PBEsol gives rock-salt InN in Fm-3m (-2.4% biaxial strain in the (001) plane) a calculated density of 8.739 g/cm^3, a mean nearest-neighbour distance of 2.269 angstrom, a min. In–1NN distance of 2.269 angstrom, a maximum first-shell bond length around indium of 2.377 angstrom and a strain perpendicular to the (001) plane of 2.228 %. Experiment gives unstrained InN (wurtzite, P63mc) a density of 6810 kg/m³ (300 K).
HSE06+D3 predicts that C24H14N2O2Te2 in No. 14 has a calculated density of 2.078 g/cm^3, a mean nearest-neighbour distance of 1.200 angstrom, a length of lattice vector a of 6.631 angstrom, a lattice parameter c of 31.55 angstrom, a conventional-cell β of 92.43 ° and a mean Te-site bond distance (CN = 2) of 2.057 angstrom.
r2SCAN predicts that AuBa4Li3Pd4Zn4 in No. 160 has a calculated density of 6.163 g/cm^3, a mean nearest-neighbour distance of 2.738 angstrom, a length of lattice vector a of 9.007 angstrom, a lattice parameter c of 16.73 angstrom and a mean Au-site bond distance (CN = 6) of 2.766 angstrom.
PBEsol gives Br6HgSbTl in No. 149 a calculated density of 5.285 g/cm^3, a mean nearest-neighbour distance of 2.858 angstrom, a length of lattice vector a of 7.183 angstrom, a lattice parameter c of 7.075 angstrom and a mean Hg-site bond distance (CN = 6) of 2.809 angstrom.